DFT results

When orthorhombic silicon(IV) selenide is calculated with r2SCAN+D3(BJ), the highest zone-center phonon frequency of the computed cell is 507.9 cm⁻¹.
When Al₂RuW (I4/mmm, #139) (same cell size and shape as WRuNi₂) is calculated with PBEsol+DMFT, the long-time d-shell moment in the paramagnet (maximum over sites) is 0.079 μB, the max. d-shell μ_inst is 1.461 μB and the quasiparticle mass enhancement is 1.065.
When wurtzite magnesium telluride (P6₃mc, #186) is calculated with r2SCAN+D3(BJ)-ATM, the ε(0) is 7.2. When it is measured, the static permittivity is 6.1 (β, wurtzite).
We ran r2SCAN on Cu₂Mg₃NiY₆ (Cmmm, #65) ((010) biaxial strain, ε = -1%) and found that its lattice parameter a is 4.870 Å, its b-axis lattice constant is 14.89 Å, its lattice parameter c is 7.899 Å, its calculated density is 4.593 g/cm^3, its average distance from each atom to its closest neighbor is 3.040 Å and its shortest Ni nearest-neighbour distance is 2.924 Å.
We ran rSCAN on Li₂SSe₂Si (Cmc2₁, #36) and found that its electron effective mass m* is 0.56 mₑ.
We ran PBEsol on MgHgTe2 (P-4m2) and found that its cell volume per atom is 33.9 A^3/atom.
We ran OFR2 on AsMgPSn (I2₁2₁2₁, #24) (remark: doubtful: it includes the strain energy of another functional's geometry) and found that its ΔH_f is -0.35 eV atom⁻¹.
When IrLaPt (Imma, #74) is calculated with MS-B86bl (remark: doubtful: it includes the strain energy of another functional's geometry), the ΔH_f is -0.89 eV atom⁻¹.